LDA predicts that ordered Na0.5Li0.5GaS2 [I-4, No. 82] (remark: doubtful: it includes the strain energy of another functional's geometry) has a mixing enthalpy with respect to I-42d NaGaS2 and I-42d LiGaS2 of 15.83 meV atom⁻¹.